Within r2SCAN+U, CmVO4 [I41/amd] is found to have a maximum local moment m_max of 6.44 μB, a saturation magnetic polarisation Js of 0.00 T and a min(E_non-FM) − EFM of -11 meV per magnetic atom. Within r2SCAN+U, Mg4Ni6Ge2AsO16 [R-3m] (remark: the magnetic order is undecided) is found to have a maximum local moment m_max of 1.63 μB, a saturation magnetic polarisation Js of 0.45 T, a magnitude of the spin polarization at the Fermi level of 87 % and a min(E_non-FM) − EFM of 0.0 meV per magnetic atom. Within r2SCAN, Cs3Fe4Co2As6 [Immm] is found to have a maximum local moment m_max of 2.76 μB, a saturation magnetic polarisation Js of 0.00 T and a magnitude of the spin polarization at the Fermi level of 0.00 %. Cs1 Ni1 Te1 [Pnma] was studied in r2SCAN (remark: the magnetic order is undecided), where its maximum local moment m_max equals 0.54 μB, its saturation magnetic polarisation Js equals 0.00 T, its magnitude of the spin polarization at the Fermi level equals 0.00 % and its min(E_non-FM) − EFM equals 0.0 meV per magnetic atom.